Computed values

Task: estimate the r2SCAN meta-GGA result for Pt3Fe3ScP4 (space group Amm2) (spin-unpolarized) (remark: doubtful: it includes the strain energy of another functional's geometry).
Answer: energy relative to the ferromagnetically initialized state 115.4 meV per Fe atom

Task: estimate the WC result for Fe3Sn (space group P63/mmc) (no spin) (remark: doubtful: it includes the strain energy of another functional's geometry).
Answer: energy relative to the ferromagnetically initialized state 375.4 meV per Fe atom

Q: What does WC give for Fe3Se4 (space group C2/m) (no spin) (remark: doubtful: it includes the strain energy of another functional's geometry)?
A: The energy relative to the ferromagnetically initialized state is 5.30 meV per Fe atom.

Q: What does DFT (PBEsol) give for L10 PdFe (spin-unpolarized) (remark: doubtful)?
A: The energy relative to the ferromagnetically initialized state is 723.2 meV per Fe atom.

Task: estimate the WC result for L12 AlFe3 (spin-unpolarized) (remark: doubtful: it includes the strain energy of another functional's geometry).
Answer: energy relative to the ferromagnetically initialized state 323.1 meV per Fe atom

Task: estimate the DFT-LDA result for LiFeNbO4 (space group Imma) (spins alternating (110) planes) (remark: doubtful: it includes the strain energy of another functional's geometry).
Answer: energy relative to the ferromagnetically initialized state 108.0 meV per Fe atom

Task: estimate the WC result for FeNa4O3 (space group Cc) (spin-unpolarized) (remark: doubtful: it includes the strain energy of another functional's geometry).
Answer: energy relative to the ferromagnetically initialized state 1520 meV per Fe atom

Task: estimate the DFT-LDA result for FeZrRbAs2 (space group I-4m2) (spin-unpolarized) (remark: doubtful: it includes the strain energy of another functional's geometry).
Answer: energy relative to the ferromagnetically initialized state 209.1 meV per Fe atom

Task: estimate the revPBE result for NbFe6Ge6 (space group P6/mmm) (no spin).
Answer: energy relative to the ferromagnetically initialized state 230.2 meV per Fe atom

Task: estimate the PBE+D3(BJ) result for Fe2PBr (space group P4mm) (no spin) (remark: doubtful).
Answer: energy relative to the ferromagnetically initialized state 101.5 meV per Fe atom

Q: What does optB88-vdW give for Fe2LuO4 (space group R-3m) (spin-unpolarized) (remark: doubtful: it includes the strain energy of another functional's geometry)?
A: The energy relative to the ferromagnetically initialized state is 605.3 meV per Fe atom.

Q: What does revTPSS give for Fe2BiLaO6 (space group R3) (spin-unpolarized) (remark: doubtful: it includes the strain energy of another functional's geometry)?
A: The energy relative to the ferromagnetically initialized state is 273.8 meV per Fe atom.

Task: estimate the DFT (PBE) result for FePt (space group R-3m) (spins alternating (11-20) planes) (remark: doubtful: it includes the strain energy of another functional's geometry).
Answer: energy relative to the ferromagnetically initialized state 232.0 meV per Fe atom

Task: estimate the r2SCAN meta-GGA result for NaLiFe2F6 (space group Amm2) (no spin) (remark: doubtful: it includes the strain energy of another functional's geometry).
Answer: energy relative to the ferromagnetically initialized state 1497 meV per Fe atom

Task: estimate the optB88-vdW result for Fe2LaBaO6 (space group Fm-3m) (AFM, alternating (111) planes) (remark: doubtful: it includes the strain energy of another functional's geometry).
Answer: energy relative to the ferromagnetically initialized state 209.9 meV per Fe atom

Task: estimate the DFT (PBE) result for cubic FeBaO3 (spin-unpolarized).
Answer: energy relative to the ferromagnetically initialized state 1097 meV per Fe atom

Q: What does r²SCAN+rVV10 give for goethite (HFeO2) (spin-unpolarized) (remark: doubtful: it includes the strain energy of another functional's geometry)?
A: The energy relative to the ferromagnetically initialized state is 765.8 meV per Fe atom.

Q: What does DFT (PBE) give for FeGeSi (space group Ima2) (spins alternating (100) planes) (remark: doubtful: it includes the strain energy of another functional's geometry)?
A: The energy relative to the ferromagnetically initialized state is 121.6 meV per Fe atom.

Q: What does r2SCAN meta-GGA give for Fe6LuGe3Si3 (space group P-6m2) (AFM, alternating (0001) planes) (remark: doubtful: it includes the strain energy of another functional's geometry)?
A: The energy relative to the ferromagnetically initialized state is -28.31 meV per Fe atom.

Q: What does rSCAN give for antiperovskite GaFe3C (spin-unpolarized) (remark: doubtful: it includes the strain energy of another functional's geometry)?
A: The energy relative to the ferromagnetically initialized state is 262.9 meV per Fe atom.

Q: What does DFT (PBE) give for PdPtFe2 (space group P4/mmm) (AFM, alternating (110) planes) (remark: doubtful: it includes the strain energy of another functional's geometry)?
A: The energy relative to the ferromagnetically initialized state is 73.42 meV per Fe atom.

Task: estimate the HSE06 hybrid DFT result for alpha-FeSO4 (space group Cmcm) (no spin) (remark: doubtful: it includes the strain energy of another functional's geometry).
Answer: energy relative to the ferromagnetically initialized state 2067 meV per Fe atom

Task: estimate the DFT-LDA result for FeSb (space group P6_3/mmc) (AFM, alternating (0001) planes) (remark: doubtful: it includes the strain energy of another functional's geometry).
Answer: energy relative to the ferromagnetically initialized state 144.5 meV per Fe atom

Task: estimate the PW91 result for FeNaF3 (space group Cmcm) (AFM, alternating (010) planes) (remark: doubtful: it includes the strain energy of another functional's geometry).
Answer: energy relative to the ferromagnetically initialized state -0.09 meV per Fe atom

Task: estimate the r2SCAN meta-GGA result for Fe3MgSe4 (space group P-4m2) (AFM, alternating (110) planes) (remark: doubtful: it includes the strain energy of another functional's geometry).
Answer: energy relative to the ferromagnetically initialized state -537.5 meV per Fe atom

Task: estimate the DFT (PBEsol) result for NbFeBa2O6 (space group Amm2) (spin-unpolarized) (remark: doubtful: it includes the strain energy of another functional's geometry).
Answer: energy relative to the ferromagnetically initialized state 728.2 meV per Fe atom

Task: estimate the PBEsol+U result for NbFePb2O6 (space group Fm-3m) (spin-unpolarized) (remark: doubtful: it includes the strain energy of another functional's geometry).
Answer: energy relative to the ferromagnetically initialized state 2098 meV per Fe atom

Task: estimate the rSCAN result for γ′-Fe4N (space group Pm-3m) (spins alternating (111) planes) (remark: doubtful: it includes the strain energy of another functional's geometry).
Answer: energy relative to the ferromagnetically initialized state 243.5 meV per Fe atom

Q: What does r2SCAN meta-GGA give for FeLiPO4 (space group I-4) (spin-unpolarized)?
A: The energy relative to the ferromagnetically initialized state is 3249 meV per Fe atom.

Task: estimate the r2SCAN meta-GGA result for Fe2CO (space group R-3m) (no spin) (remark: doubtful: it includes the strain energy of another functional's geometry).
Answer: energy relative to the ferromagnetically initialized state 546.3 meV per Fe atom

Task: estimate the BLYP result for PtPd2Fe (space group Fmmm) (AFM, alternating (010) planes) (remark: doubtful: it includes the strain energy of another functional's geometry).
Answer: energy relative to the ferromagnetically initialized state 108.8 meV per Fe atom

Task: estimate the revTPSS result for hexagonal FeGe (spin-unpolarized) (remark: doubtful: it includes the strain energy of another functional's geometry).
Answer: energy relative to the ferromagnetically initialized state 283.1 meV per Fe atom